Simulation summary

r²SCAN+rVV10 run on Ca2SnGeTe4 [Imma] finished: formation energy = -0.99 eV per atom
DFT-PBEsol run on ScPdO2 [R-3m] finished: formation energy = -2.26 eV per atom
DFT-HSE06 run on ZnGa2GeP4 [I-42m] finished: formation energy = -0.40 eV per atom
r²SCAN+rVV10 run on CsInSb2As2 [C2] finished: formation energy = -0.35 eV per atom
DFT-r2SCAN run on Ca2Th4P5 [R-3m] finished: formation energy = -1.55 eV per atom
DFT-PBEsol run on Sc2O [Fd-3m] finished: formation energy = -2.04 eV per atom
DFT-r2SCAN run on Ag4Lu [I4/m] finished: formation energy = -0.20 eV per atom
DFT-HSE06 run on zircon-type VLuO4 [I4_1/amd] finished: formation energy = -3.10 eV per atom
DFT-r2SCAN run on Li2Te [P4/nmm] finished: formation energy = -1.13 eV per atom [experiment: Li2Te (Fm-3m): formation enthalpy = -85 kcal/mol (298 K)]
DFT-r2SCAN run on Ga2InCa2GeSi2O12F [P2_1/m] finished: formation energy = -2.66 eV per atom
DFT-r2SCAN run on TiZr2HfO8 [P-1] finished: formation energy = -3.60 eV per atom
HSE06+D3 run on TeSe2 [R-3m] finished: formation energy = 0.09 eV per atom
r²SCAN+U run on Co2TeO3F2 [Pnma] finished: formation energy = -1.69 eV per atom
DFT-r2SCAN run on AgGa2Si2AsP4 [C2] finished: formation energy = -0.25 eV per atom
DFT-r2SCAN run on Rh4Pd6CdSi5 [Pm] finished: formation energy = -0.65 eV per atom
r²SCAN+U run on Mo7La7O30 [P-1] finished: formation energy = -2.84 eV per atom
DFT-r2SCAN run on AgGaGeSiP4 [I-4] finished: formation energy = -0.20 eV per atom
DFT-HSE06 run on chalcopyrite ZnSiP2 [I-42d] finished: formation energy = -0.39 eV per atom [experiment: formation enthalpy = -123.9 kJ/mol]
DFT-r2SCAN run on Ta5Nb2 [P6/mmm] finished: formation energy = 0.14 eV per atom
DFT-PBEsol run on Au2Pd5O8 [P4_12_12] finished: formation energy = -0.35 eV per atom
DFT-r2SCAN run on Sn2Ge3PI [Fdd2] finished: formation energy = 0.04 eV per atom
HSEsol run on VCrMnO6 [P-42_1m] finished: formation energy = -2.16 eV per atom
PBE0 run on Ta2KRb3Cs2O8 [R3] finished: formation energy = -2.26 eV per atom
DFT-r2SCAN run on GaSiPN4 [I2_12_12_1] finished: formation energy = -0.75 eV per atom